{"compound": "(101)-oriented alpha-cristobalite SiO2 with 4.9 Q3 Si-OH surface sites per nm²", "system": "band of the torsion of OH bonded to Si (one mode per cell) at the reacting site before the step Hf-O-H* + SiCl4 → Hf-O-SiCl3* + HCl (earlier: HfCl4 binds at O-H and loses Cl as HCl, then H2O replaces the grafted group's Cl with OH, releasing HCl (three times)), 1.6 nm² supercell", "method": "PBEsol", "remark": "not checked against measurements", "IR intensity per cell from the dynamic dipole normal to the surface [km/mol]": 4.4}
{"compound": "silicon (111) surface terminated with one OH group per outermost atom", "system": "band of the symmetric Si-C stretch of CH3 bonded to Si (mixed with the symmetric Si-O stretch of O bonded to two Si; one mode per cell) at the reacting site after the step O-H* + SiMe3(NMe2) → O-SiMe3* + HNMe2, 1.2 nm² supercell", "method": "rev-vdW-DF2", "remark": "not checked against measurements; an idealized termination; the product may have lower forms", "IR intensity per cell from the dynamic dipole normal to the surface [km/mol]": 1.7}